orthorhombic InGaSSe(110) surface (space group Pmn2₁, orthorhombic), 11.8 Å film / DFT (PBEsol) / mean distance to the nearest neighbour 2.414 Å / shortest distance between two atoms 2.277 Å
Y2CuTe, (010) film, about 11 Å thick (on the ordered crystal's own axes), with Se for the outermost Te / DFT (PBEsol) / mean distance to the nearest neighbour 2.804 Å / height between the outermost atoms 8.405 Å / distance from a replaced site to the nearest atom of the rest of the film 2.878 Å
ThCrS3 (space group Pnma), (001) surface, 5.8 Å film / DFT (PBEsol) (remark: not the ground state) / mean distance to the nearest neighbour 2.439 Å / distance between the film's outermost nuclei 4.998 Å / shortest distance between two atoms 2.320 Å
Hf2Ti3CN4 (space group I4mm), (110) surface, 4.4 Å film / r2SCAN meta-GGA / mean distance to the nearest neighbour 2.087 Å / distance between the film's outermost nuclei 2.354 Å / shortest distance between two atoms 2.020 Å
orthorhombic SrZnO₂(100) surface (space group Pna2₁, orthorhombic), 9.4 Å film / DFT (PBEsol) / mean distance to the nearest neighbour 2.006 Å / distance between the film's outermost nuclei 8.039 Å / shortest distance between two atoms 1.861 Å
Mg₄Pt₂Ga₃, film, in (100) orientation,, about 14 Å thick (on the ordered crystal's own axes), with Al for the outermost Mg / DFT (PBEsol) / mean distance to the nearest neighbour 2.623 Å / height between the outermost atoms 11.78 Å / distance from a replaced site to the nearest atom of the rest of the film 2.621 Å
tetragonal MgPd₂Zn(110) surface (space group P4/mmm, tetragonal), 4.2 Å film / r2SCAN meta-GGA / mean distance to the nearest neighbour 2.638 Å / distance between the film's outermost nuclei 2.342 Å / shortest distance between two atoms 2.602 Å
MgRh4Zn3 (space group R-3m), (11-20) surface, 10.6 Å film / r2SCAN meta-GGA / mean distance to the nearest neighbour 2.563 Å / distance between the film's outermost nuclei 8.863 Å / shortest distance between two atoms 2.529 Å
trigonal Rh₂Pd₇(101̄0) surface (space group P3̄1m, trigonal), 4.1 Å film / r2SCAN meta-GGA / mean distance to the nearest neighbour 2.603 Å / distance between the film's outermost nuclei 2.663 Å / shortest distance between two atoms 2.379 Å
tetragonal Mn₃B₂(101) surface (space group P4/mbm, tetragonal), 7.7 Å film / DFT (PBEsol) / mean distance to the nearest neighbour 1.977 Å / distance between the film's outermost nuclei 7.007 Å / shortest distance between two atoms 1.780 Å
monoclinic Ca₂Ni₂Ga₃(100) surface (space group C2/m, monoclinic), 8.9 Å film / r2SCAN meta-GGA / mean distance to the nearest neighbour 2.501 Å / distance between the film's outermost nuclei 7.170 Å / shortest distance between two atoms 2.378 Å
hexagonal Sc₆IrSb₂(101̄0) surface (space group P6̄2m, hexagonal), 19.8 Å film / r2SCAN meta-GGA / mean distance to the nearest neighbour 2.827 Å / distance between the film's outermost nuclei 17.98 Å / shortest distance between two atoms 2.613 Å
monoclinic PdAu₆In₂(100) surface (space group C2/m, monoclinic), 8.9 Å film / r2SCAN meta-GGA / mean distance to the nearest neighbour 2.808 Å / distance between the film's outermost nuclei 7.379 Å / shortest distance between two atoms 2.772 Å
hexagonal Ba₄PdCuZn₂(112̄0) surface (space group P6̄m2, hexagonal), 6.7 Å film / r2SCAN meta-GGA / mean distance to the nearest neighbour 2.878 Å / distance between the film's outermost nuclei 4.647 Å / shortest distance between two atoms 2.435 Å
ZrNb2C2, (100) film, about 10 Å thick (on the ordered crystal's own axes), with Ge for the outermost C / DFT (PBEsol) / mean distance to the nearest neighbour 2.253 Å / height between the outermost atoms 9.835 Å / distance from a replaced site to the nearest atom of the rest of the film 2.634 Å
monoclinic Cr₂ZrS₄(001) surface (space group C2/m, monoclinic), 16.2 Å film / DFT (PBEsol) / mean distance to the nearest neighbour 2.378 Å / distance between the film's outermost nuclei 14.05 Å / shortest distance between two atoms 2.305 Å
orthorhombic BaZn₂Sb₂(010) surface (space group Pnma, orthorhombic), 9.0 Å film / r2SCAN meta-GGA / mean distance to the nearest neighbour 2.797 Å / distance between the film's outermost nuclei 7.237 Å / shortest distance between two atoms 2.601 Å
monoclinic Hf₂Ta₂S₃Se₅ (space group Pm, monoclinic), two-dimensional crystal, 2 layers / r2SCAN+D3(BJ) / mean distance to the nearest neighbour 2.550 Å / height between the outermost atoms 9.497 Å / mean spacing of the layers 6.136 Å
hexagonal Ca₃PdIn₃Sn₂(101̄0) surface (space group P6̄2m, hexagonal), 6.5 Å film / r2SCAN meta-GGA / mean distance to the nearest neighbour 2.969 Å / distance between the film's outermost nuclei 5.136 Å / shortest distance between two atoms 2.910 Å
RbBS₂, film, in (112̄0) orientation,, about 8 Å thick, with Na for the outermost Rb / DFT (PBEsol) / mean distance to the nearest neighbour 2.089 Å / height between the outermost atoms 6.750 Å / distance from a replaced site to the nearest atom of the rest of the film 2.796 Å
monoclinic Zr₂RhNi₆(001) surface (space group C2/m, monoclinic), 18.0 Å film / r2SCAN meta-GGA / mean distance to the nearest neighbour 2.449 Å / distance between the film's outermost nuclei 16.17 Å / shortest distance between two atoms 2.314 Å
tetragonal BaLa₄(101) surface (space group I4/mmm, tetragonal), 11.0 Å film / r2SCAN meta-GGA / mean distance to the nearest neighbour 3.577 Å / distance between the film's outermost nuclei 9.796 Å
hexagonal PtS₂ (space group P6₃mc, hexagonal), two-dimensional crystal, 1 layer / r2SCAN+D3(BJ) / mean distance to the nearest neighbour 2.386 Å / height between the outermost atoms 2.490 Å / lattice constant a 3.525 Å
hexagonal ZrPdSi(101̄0) surface (space group P6̄2m, hexagonal), 17.1 Å film / r2SCAN meta-GGA / mean distance to the nearest neighbour 2.580 Å / distance between the film's outermost nuclei 16.12 Å / shortest distance between two atoms 2.472 Å
tetragonal Ta₆WMo(100) surface (space group I4/mmm, tetragonal), 4.6 Å film / r2SCAN meta-GGA / mean distance to the nearest neighbour 2.642 Å / distance between the film's outermost nuclei 2.167 Å / shortest distance between two atoms 2.623 Å
Pd2TeSe2S (space group P21), (100) surface, 18.3 Å film / DFT (PBEsol) / mean distance to the nearest neighbour 2.386 Å / distance between the film's outermost nuclei 17.04 Å / shortest distance between two atoms 2.236 Å
orthorhombic CrIr(100) surface (space group Pmma, orthorhombic), 8.3 Å film / DFT (PBEsol) / mean distance to the nearest neighbour 2.431 Å / distance between the film's outermost nuclei 6.195 Å / shortest distance between two atoms 2.378 Å
monoclinic MgPb₂SnSe₄(010) surface (space group C2/m, monoclinic), 8.3 Å film / r2SCAN meta-GGA / mean distance to the nearest neighbour 2.703 Å / distance between the film's outermost nuclei 6.736 Å / shortest distance between two atoms 2.589 Å
BaPdAgZn, film, in (112̄0) orientation,, about 9 Å thick, with Mg for the outermost Ag / DFT (PBEsol) / mean distance to the nearest neighbour 2.710 Å / height between the outermost atoms 7.163 Å / distance from a replaced site to the nearest atom of the rest of the film 2.688 Å
RuRh2Pt (space group I-4m2), (100) surface, 3.8 Å film / r2SCAN meta-GGA / mean distance to the nearest neighbour 2.545 Å / distance between the film's outermost nuclei 2.087 Å / shortest distance between two atoms 2.512 Å
ScZr8 (space group P6/mmm), (10-10) surface, 14.9 Å film / r2SCAN meta-GGA / mean distance to the nearest neighbour 2.963 Å / distance between the film's outermost nuclei 12.53 Å / shortest distance between two atoms 2.858 Å
cubic TaMn₂Ge(110) surface (space group Fm3̄m, cubic), 10.4 Å film / r2SCAN meta-GGA / mean distance to the nearest neighbour 2.621 Å / distance between the film's outermost nuclei 8.817 Å / shortest distance between two atoms 2.588 Å